Calculated properties

[PBEsol] FrNa2SbS4 (I-42m), neutral Na vacancy, 32-atom cell (remark: doubtful: the moment doesn't fit the electron count, so bands are partly filled on this k-mesh): net spin moment of the cell = 0.879 μB, largest spin moment on one atom = 0.069 μB
[LDA] CrPSe4 (P-1, no. 2), V(Se)⁰ center (site 2 of 4), supercell of 36 atoms: net spin moment of the cell = 18 μB, largest spin moment on one atom = 3.175 μB